Simulation summary

## the first transition state in the aqueous cleavage of the Si-Si bond of Si(OH)-Si at a corner of a ten-atom cage cut from silicon and capped with H, as on a (111) face (a cluster model of silicon) by OH⁻, 3 further explicit waters, etchant at 1 mol/L, direct path with no adduct; at this point: Si-O forms, Si-Si breaks and H transfer
B3LYP-D4/C-PCM results
Si(central)–Si(leaving) bond length: 2.413 Å
imag. freq. (abs. value): 160 cm^-1
Si···O distance for the bond being formed: 2.568 Å
angle between the forming bond and the leaving-group bond: 173 °

## second transition state in the aqueous oxidation of the Si-Si bond of Si(OSiH3)(SiH3)(OH)-SiH3 (a cluster model of silicon with oxygen) by peracetic acid, 3 further explicit waters, etchant at 1 mol/L, multistep oxidation; at this point: Si-O forms, Si-Si breaks, O-O breaks and 2 H transfers
B3LYP-D4/C-PCM results
Si(central)–Si(leaving) bond length: 2.431 Å
imag. freq. (abs. value): 420 cm^-1

## the third transition state in the aqueous cleavage of the Si-Si bond of Si(SiH3)(PH2)(OH)-SiH3 (a cluster model of silicon with phosphorus) by F⁻, 3 further explicit waters, etchant at 1 mol/L, associative path; at this point: H transfer
B3LYP-D4/C-PCM results
Si(central)–Si(leaving) bond length: 4.038 Å
imag. freq. (abs. value): 891 cm^-1

## second transition state in the aqueous cleavage of the Si-Si bond of Si(OSiH3)2(SiH3)-SiH3 (a cluster model of silicon under its native oxide) by F⁻, 3 further explicit waters, etchant at 1 mol/L, associative path; at this point: Si-Si breaks
B3LYP-D4/C-PCM results
Si(central)–Si(leaving) bond length: 3.138 Å
imag. freq. (abs. value): 59 cm^-1